* single Ni adatom on clean NiSi(010) (Pnma setting with b as the shortest axis): transition-state theory on rev-vdW-DF2 with r2SCAN+rVV10's prefactor (remark: the same calculation in r2SCAN+rVV10 missed its lab check on barriers; the thin slab distorts; the surface is metastable, as it has a lower form) hopping rate per path in the second easiest direction at 25 °C 2.4e-23 s⁻¹, hopping rate per path in the second easiest direction at 100 °C 3.3e-16 s⁻¹, hopping rate per path in the second easiest direction at 250 °C 4.5e-08 s⁻¹, hopping rate per path in the second easiest direction at 400 °C 0.0015 s⁻¹
* hydrogen adatom on tungsten (110): transition-state theory on RPBE with r2SCAN+rVV10's prefactor (remark: the same calculation in r2SCAN+rVV10 missed its lab check on barriers) hopping rate per path in the second easiest direction at 25 °C 2.6e+09 s⁻¹, hopping rate per path in the second easiest direction at 100 °C 1.5e+10 s⁻¹, hopping rate per path in the second easiest direction at 250 °C 1.1e+11 s⁻¹, hopping rate per path in the second easiest direction at 400 °C 3.4e+11 s⁻¹
* molybdenum adatom on aluminum (110): transition-state theory on PBEsol with r2SCAN+rVV10's prefactor (remark: the same calculation in r2SCAN+rVV10 missed its lab check on barriers; the adatom is metastable, as it's lower once it enters or rearranges the surface) hopping rate per path in the second easiest direction at 25 °C 2.7e-26 s⁻¹, hopping rate per path in the second easiest direction at 100 °C 1.3e-18 s⁻¹, hopping rate per path in the second easiest direction at 250 °C 7.6e-10 s⁻¹, hopping rate per path in the second easiest direction at 400 °C 5.5e-05 s⁻¹
* Ta/AlN(10-10) (single adatom, bare surface): transition-state theory on PBEsol with r2SCAN+rVV10's prefactor (remark: the same calculation in r2SCAN+rVV10 missed its lab check on barriers; assumes that the spin changes freely along the path) hopping rate per path in the second easiest direction at 25 °C 6.3e-47 s⁻¹, hopping rate per path in the second easiest direction at 100 °C 5.4e-35 s⁻¹, hopping rate per path in the second easiest direction at 250 °C 2.1e-21 s⁻¹, hopping rate per path in the second easiest direction at 400 °C 7.5e-14 s⁻¹
* nitrogen adatom on copper (110): transition-state theory on PBEsol with r2SCAN+rVV10's prefactor (remark: the same calculation in r2SCAN+rVV10 missed its lab check on barriers) hopping rate per path in the second easiest direction at 25 °C 0.00044 s⁻¹, hopping rate per path in the second easiest direction at 100 °C 0.83 s⁻¹, hopping rate per path in the second easiest direction at 250 °C 4500 s⁻¹, hopping rate per path in the second easiest direction at 400 °C 520000 s⁻¹
* ruthenium adatom on rhodium (110): transition-state theory on r2SCAN+rVV10 with PBEsol's prefactor (remark: this method missed its lab check on barriers; functionals disagree on its spin; the slab's magnetism may be an artefact) hopping rate per path in the second easiest direction at 25 °C 8e-17 s⁻¹, hopping rate per path in the second easiest direction at 100 °C 3.9e-11 s⁻¹, hopping rate per path in the second easiest direction at 250 °C 0.00012 s⁻¹, hopping rate per path in the second easiest direction at 400 °C 0.45 s⁻¹
* a single Rh adatom on Ir(110): transition-state theory on RPBE with PBEsol's prefactor (remark: the same calculation in r2SCAN+rVV10 missed its lab check on barriers) hopping rate per path in the second easiest direction at 25 °C 4.2e-10 s⁻¹, hopping rate per path in the second easiest direction at 100 °C 8.7e-06 s⁻¹, hopping rate per path in the second easiest direction at 250 °C 0.73 s⁻¹, hopping rate per path in the second easiest direction at 400 °C 390 s⁻¹
* single Ni atom adsorbed on the Cl-passivated Si(100)-2×1 surface with one Cl per dimer atom: transition-state theory on r2SCAN+rVV10 (remark: this method missed its lab check on barriers; it lies within the top layers, so is no ordinary adatom) hopping rate per path in the second easiest direction at 25 °C 5.6e-11 s⁻¹, hopping rate per path in the second easiest direction at 100 °C 2.4e-06 s⁻¹, hopping rate per path in the second easiest direction at 250 °C 0.45 s⁻¹, hopping rate per path in the second easiest direction at 400 °C 380 s⁻¹
* a single Ru adatom on Co(10-10): transition-state theory on r2SCAN+rVV10 with RPBE's prefactor (remark: this method missed its lab check on barriers) hopping rate per path in the second easiest direction at 25 °C 5.3e-11 s⁻¹, hopping rate per path in the second easiest direction at 100 °C 1.8e-06 s⁻¹, hopping rate per path in the second easiest direction at 250 °C 0.26 s⁻¹, hopping rate per path in the second easiest direction at 400 °C 190 s⁻¹
* adsorbed Ti monomer on two Ti monolayers grown pseudomorphically on Ta(110): transition-state theory on RPBE with PBEsol's prefactor (remark: not checked against measurements; the added element's arrangement is assumed) hopping rate per path in the second easiest direction at 25 °C 8.3e+08 s⁻¹, hopping rate per path in the second easiest direction at 100 °C 3.5e+09 s⁻¹, hopping rate per path in the second easiest direction at 250 °C 1.8e+10 s⁻¹, hopping rate per path in the second easiest direction at 400 °C 4.5e+10 s⁻¹
* a single In adatom on bare InP(110): transition-state theory on HSE06//r2SCAN+rVV10 with r2SCAN+rVV10's prefactor (remark: the same calculation in r2SCAN+rVV10 missed its lab check on barriers) hopping rate per path in the second easiest direction at 25 °C 41000 s⁻¹, hopping rate per path in the second easiest direction at 100 °C 1.4e+06 s⁻¹, hopping rate per path in the second easiest direction at 250 °C 7.4e+07 s⁻¹, hopping rate per path in the second easiest direction at 400 °C 6.8e+08 s⁻¹
* single Cu atom adsorbed on the H-passivated Ge(100)-2×1 surface with one H per dimer atom: transition-state theory on rev-vdW-DF2 with r2SCAN+rVV10's prefactor (remark: the same calculation in r2SCAN+rVV10 missed its lab check on barriers; the adatom is metastable, as it's lower once it enters or rearranges the surface) hopping rate per path in the second easiest direction at 25 °C 3.7e+06 s⁻¹, hopping rate per path in the second easiest direction at 100 °C 5.1e+07 s⁻¹, hopping rate per path in the second easiest direction at 250 °C 1e+09 s⁻¹, hopping rate per path in the second easiest direction at 400 °C 5.4e+09 s⁻¹